Ir2RuW3 (P4/mmm, no. 123) by DFT (LDA) (remark: doubtful: it includes the strain energy of another functional's geometry) → formation energy -0.17 eV atom⁻¹
CuZrLa (Cmcm, no. 63) by BLYP (remark: doubtful: it includes the strain energy of another functional's geometry) → formation energy -0.05 eV atom⁻¹